Calculated properties

| crystal | system | theory | remark | electron affinity [eV] |
|---|---|---|---|---|
| ordered Ga0.5Al0.5Te | nanosheet | PBE+D3(BJ) | doubtful | 3.5 |